Computed values

| Crystal | Case | Functional | Remark | Charge state stable throughout the bandgap of 4H-SiC [e] |
|---|---|---|---|---|
| O vacancy near the interface of nitrided SiO2 on 4H-SiC(11-20) | 2-coordinated site (all Si) in amorphous SiO₂, 4.6 Å away from interface 1 | DFT-HSE06 | one site in one model; shallow levels aren't counted | 0.00 |